| compound | space group | case | method | remark | electron affinity χ [eV] |
|---|---|---|---|---|---|
| rhombohedral Pb3Sn2Se2Te3 | R3m, #160 | (11-20) slab, 6.6 Å film | hybrid DFT (HSE06) | - | 3.84 |
| trigonal CsYMnBr6 | P312, #149 | (11-20) slab, 7.0 Å film | DFT (PBEsol) | - | 4.11 |
| orthorhombic Ag2GeS3 | Imm2, #44 | (100) slab, 7.6 Å film | DFT (PBEsol) | - | 4.87 |
| SrHgO2 | - | (11-20) thin film, about 12 Å thick | PBEsol+D3(BJ) | - | 2.38 |
| monoclinic In2PSb | Cm, #8 | (010) slab, 4.4 Å film | HISS+SOC | - | 3.41 |
| diamond cubic tin | - | (311) slab, 9.9 Å film, hydrogen-capped | r²SCAN+rVV10 | - | 3.98 |
| germanium selenide | - | aluminum atom occupying a germanium lattice site in a sheet, 3.7% Al | DFT (r2SCAN) | doubtful | 3.44 |
| CaAuSb | P63mc | (10-10) surface, 4.0 Å film | DFT (PBEsol) | - | 3.62 |
| cubic Rb2MnHgCl6 | Fm-3m, #225 | (100) slab, 14.4 Å film | hybrid DFT (HSE06) | not the ground state | 4.96 |
| Al3PAs2 | I-4m2 | (100) surface, 7.9 Å film | DFT (LDA) | - | 4.56 |
| tetragonal indium arsenate | I4_1/amd, #141 | (110) slab, 9.7 Å film | HSEsol | - | 5.54 |
| Ga2AlAsTe3 | Cm | (010) surface, 6.1 Å film | DFT (r2SCAN) | - | 4.59 |
| In2Ga2S3Se | - | nanosheet | WC | doubtful | 4.44 |
| trigonal Mg2SeTe | P3m1, #156 | (11-20) slab, 13.2 Å film | mTASK | - | 1.17 |
| rhombohedral CaHgI2 | R-3m, #166 | (11-20) slab, 11.0 Å film | N12 | - | 2.29 |
| CdHgTe2 | I-42d | (110) surface, 9.2 Å film | DFT (PBEsol) | - | 4.09 |
| monoclinic Y2PbTe4 | C2/m, #12 | (001) slab, 6.8 Å film | DFT (PBEsol) | - | 5.11 |
| orthorhombic Sr2OTe | Cmcm, #63 | (110) slab, 4.1 Å film | MS-B86bl | - | 1.51 |
| monoclinic lanthanum diselenide | P2_1/c, #14 | (001) slab, 4.2 Å film | DFT (LDA) | - | 4.00 |
| Rb3OI | P63/mmc | (11-20) surface, 11.6 Å film | DFT (r2SCAN) | - | 0.81 |
| tetragonal Rb4KF5 | I4/m, #87 | (110) slab, 12.4 Å film | DFT (r2SCAN) | - | 0.33 |
| Hf2ZrS4Se2 | C2 | sheet, 3 layers | rVV10 | - | 5.30 |
| monoclinic SbGaTe3 | P2_1/m, #11 | nanosheet, 2 layers | DFT (r2SCAN) | - | 4.51 |
| orthorhombic TlPS3 | Immm, #71 | (110) slab, 15.4 Å film | HISS | - | 3.29 |